Formula, System, Theory, Remark, Result
otherwise hydrogen-passivated GaN(0001) with an in-plane strain of +3.0%, "reaction NH3(g) + CH3* → NH2* + CH4(g) (exchange with a surface group; the molecule's H atom bonds to the surface group's C atom, and the rest of the molecule stays on the surface) at a surface Ga atom, 75% H coverage of the top-layer atoms, H bonded to a neighbouring Ga, lateral cell area 1.11 nm²", ωB97M-V//r2SCAN+rVV10, not checked against measurements, activation barrier (from the adsorbed state) 1.68 eV; transition-state energy (relative to the separated reactants) -0.25 eV; reverse barrier (from the adsorbed products) 0.42 eV
"fluorinated α-Al2O3(0001), with 15.3 F per nm²", "ligand transfer F* + SnCl4 → Cl* + SnFCl3, which hands Cl to a top Al atom (originally bonded to 3 O and 3 F), 1.37 nm² cell", ωB97M-V//r2SCAN+rVV10, r2SCAN+rVV10 missed its lab check on barriers; a lower path may exist; a surface atom is also pulled from its site, activation barrier (from the adsorbed state) 2.69 eV; transition-state energy (relative to the separated reactants) 2.30 eV; reverse barrier (from an intermediate) 0.24 eV
clean GaP(001)-2×4 with mixed dimers, "reaction PH2C(CH3)3(g) → PHC(CH3)3* + H* (dissociative adsorption; PHC(CH3)3 goes to the Ga atom and H to the P atom) at the two atoms of one dimer (bare Ga and bare P), 2.36 nm² cell", r2SCAN+rVV10, this method missed its lab check on barriers, activation barrier (from the adsorbed state) 1.07 eV; transition-state energy (relative to the separated reactants) -0.06 eV; reverse barrier 0.99 eV
2×1 reconstruction of the clean Ge(001) surface, "reaction AsH2C(CH3)3(g) → AsHC(CH3)3* + H* (dissociative adsorption; AsHC(CH3)3 goes to the Ge atom and H to the Sn atom) at the two atoms of one dimer (bare Ge and bare Sn), lateral cell area of 2.56 nm²", r2SCAN+rVV10, this method missed its lab check on barriers, activation barrier (from the adsorbed state) 0.90 eV; transition-state energy (relative to the separated reactants) -0.46 eV; reverse barrier 1.02 eV
"β-Si₃N₄(0001) (NH₂: 6.0/nm², NH: 6.0/nm²)", "reaction N-SiH(NH2)(NMe2)* + NH3 → N-SiH(NH2)2* + HNMe2 (co-reactant's ligand exchange; following N-H* + SiH(NMe2)3 → N-SiH(NMe2)2* + HNMe2 and then N-SiH(NMe2)2* + NH3 → N-SiH(NH2)(NMe2)* + HNMe2; the grafted Si is bonded to one NH of the surface), lateral cell size 1.50 nm²", HSE06-D3(BJ)//r2SCAN+rVV10 with a CCSD(T) cluster correction, r2SCAN+rVV10 missed its lab check on barriers, activation barrier (from the adsorbed state) 1.53 eV; transition-state energy (relative to the separated reactants) 1.20 eV; reverse barrier (from the adsorbed products) 1.40 eV
"BSG (Si₃₀B₈O₇₂, B:Si = 4:15)", "reaction Si-O + H2 → Si-H + H-O of one molecule with one Si-O bond, bond with min. ETS among those tested", r2SCAN+rVV10, "barely checked against measurements; the glass is a bond-switching model; probably about 0.2 eV too low, to judge by coupled cluster on molecules", activation barrier (from the molecule's lowest state beside the bond) 2.04 eV
"Si(100)-(2×1), with one F on each dimer atom", "etch step (*Si)SiF3 + Cl(g) → *Si• + SiClF3(g) (Cl• breaking the last Si-Si back bond; once the site has reacted with 2 F2), 1.18 nm² cell", RPBE//r2SCAN+rVV10, r2SCAN+rVV10 missed its lab check on barriers; a barrierless path may exist; semilocal DFT tends to lower or remove radicals' barriers, activation barrier (from the adsorbed state) 0.17 eV
"hydroxylated HfO₂ (monoclinic) (-111), 2.3 terminal + 2.3 bridging OH/nm^2", "reaction O-SiH2(NEt2)* + H2O → O-SiH2(OH)* + HNEt2 (co-reactant's ligand exchange; following O-H* + SiH2(NEt2)2 → O-SiH2(NEt2)* + HNEt2; the grafted Si is bonded to one O of the surface), lateral cell area of 1.31 nm²", rev-vdW-DF2//r2SCAN+rVV10, r2SCAN+rVV10 missed its lab check on barriers; a higher saddle may lie on the way; the barrier may be largely the molecule's release from another site, "activation barrier (from the adsorbed state) 0.67 eV; transition-state energy (relative to the separated reactants) -0.45 eV; reverse barrier (from an intermediate) 0.41 eV; overall barrier (largest rise from any state to a later one, desorption included) 0.67 eV"
"Ge(111) with a full layer of Br, one on each top Ge atom", "etch step (*Ge)3GeBr + H2O(g) + H2O(g) → (*Ge)3Ge(OH) + HBr(g) + H2O(g) (H2O replacing Br, with a second H2O as the proton's relay), A = 1.25 nm² per surface cell", HSE06-D3(BJ)//r2SCAN+rVV10, r2SCAN+rVV10 missed its lab check on barriers; a higher saddle may lie on the way, activation barrier (from the adsorbed state) 1.39 eV; transition-state energy (relative to the separated reactants) 0.91 eV; reverse barrier (from the adsorbed products) 0.85 eV
β-ZrF4(100), "ligand transfer F* + GaCl3 → Cl* + GaFCl2, which hands Cl to a top Zr atom (originally bonded to 6 F), 1.54 nm² cell", HSE06-D3(BJ)//r2SCAN+rVV10, r2SCAN+rVV10 missed its lab check on barriers; a higher saddle may lie on the way, "activation barrier (from the adsorbed state) 0.53 eV; transition-state energy (relative to the separated reactants) -0.69 eV; reverse barrier (from the adsorbed products) 0.12 eV; overall barrier (largest rise from any state to a later one, desorption included) 1.82 eV"
MoS₂ monolayer in which one upper S atom in 16 is vacant, "etch step PF3(g) → F (on 2 Mo) + PF2 (near the surface, with no covalent bond to it) (PF3 breaking its P-F bond), 1.40 nm² slab model", r2SCAN+rVV10, not checked against measurements, activation barrier (from the adsorbed state) 1.46 eV; transition-state energy (relative to the separated reactants) 1.21 eV; reverse barrier 0.30 eV; overall barrier (largest rise from any state to a later one) 1.46 eV
H-terminated Si₀.₅Ge₀.₅(100)-(2×1) with one H per dimer atom, "etch step (*Ge)(*Si)(*SiH)Ge(OH) + H2O(g) + H2O(g) → (*Ge)(*SiH)Ge(OH)2 + *SiH + H2O(g) (H2O breaking the Ge-Si back bond, with a second H2O as the proton's relay), reacting Ge with initial Ge–O 1.81 Å, Ge–Si 2.40 and 2.48 Å and Ge–Ge 2.45 Å, 2.40 Å bond cleaved, 1.22 nm² supercell", RPBE//r2SCAN+rVV10, r2SCAN+rVV10 missed its lab check on barriers; one random arrangement of the alloy, activation barrier (from the adsorbed state) 2.06 eV; transition-state energy (relative to the separated reactants) 1.95 eV; reverse barrier (from the adsorbed products) 1.24 eV
a-SiO₂ slab with a surface OH concentration of 4.1 per nm², "reaction (O)2SiHCl* + H2O → (O)2SiH(OH)* + HCl (co-reactant's ligand exchange; following O-H* + SiHCl3 → O-SiHCl2* + HCl and then O-H* + O-SiHCl2* → (O)2SiHCl* + HCl; the grafted Si is bonded to two O of the surface), lateral cell size 1.45 nm²", rev-vdW-DF2//r2SCAN+rVV10, r2SCAN+rVV10 missed its lab check on barriers; one patch of a glass that a learned potential made; the saddle may be that of another motion, activation barrier (from the adsorbed state) 0.80 eV; transition-state energy (relative to the separated reactants) 0.25 eV; reverse barrier (from the adsorbed products) 0.70 eV
bare W(110), "reaction WF4* → WF3* + F* (further dissociation; following WF6 → WF5* + F* and then WF5* → WF4* + F*; the grafted W is bonded to four W of the surface), 1.13 nm² cell", RPBE//r2SCAN+rVV10, not checked against measurements, activation barrier 0.75 eV; reverse barrier 0.93 eV
fluorinated rutile SnO₂(110) (9.3 F/nm²), "ligand transfer F* + Hhfac → hfac* + HF, which hands hfac to a top Sn atom (originally bonded to 5 O and 1 F), A = 1.29 nm² per surface cell", rev-vdW-DF2//r2SCAN+rVV10, r2SCAN+rVV10 missed its lab check on barriers; a lower path may exist; sensitive to the slab's thickness, activation barrier (from the adsorbed state) 0.97 eV; transition-state energy (relative to the separated reactants) 0.52 eV; reverse barrier (from the adsorbed products) 0.24 eV
a-InGaZnO₄, "reaction Ga-O + CH3OH → Ga-OCH3 + H-O of one molecule with one Ga-O bond, one site chosen for a low-lying TS, bond length 1.91 Å, attacked Ga neighbors: 5 O, leaving O neighbors: 2 Ga + 1 In, angles to the bond: 104°, 105°", rev-vdW-DF2 on r2SCAN+rVV10 geometries, "barely checked against measurements; a learned potential made the glass; other bonds change too; probably about 0.2 eV too low, to judge by coupled cluster on molecules; the search is unsure in glasses with a metal; includes the molecule's move from another atom, where it may react more easily", activation barrier (from the molecule's lowest state beside the bond) 0.15 eV